r²SCAN+D3(BJ) gives a sheet of WSSe in P-3m1 (3 layers) an electron effective mass m* of 0.58 m_e.
LDA gives GeSb2Se2Te2 in R3m (remark: doubtful: the gap is so narrow that the bands may be inverted) an electron effective mass m* of 0.11 m_e.